Calculated properties

MgRh3Ga2 [P4/mmm] by DFT (r2SCAN) -> average interband ε₂ between 800 and 2500 nm 21